Calculations on ScMn$_{2}$B$_{6}$ (Immm, no. 71) with SevenNet-l3i5 (machine-learned potential) yield a mean atomic volume of 8.6 Å³ per atom. Calculations on C$_{11}$H$_{17}$NS$_{3}$ (P1, no. 1) with HSE06+D3 yield a mean atomic volume of 9.9 Å³ per atom. Calculations on hafnium sesquioxide (Hf$_{2}$O$_{3}$) (C2/m, no. 12) (under uniaxial strain of -1.5% in the [010] direction) with r²SCAN yield a mean atomic volume of 12.8 Å³ per atom. Calculations on SrLaF5 (C2/c) with PBEsol yield a mean atomic volume of 14.8 Å³ per atom.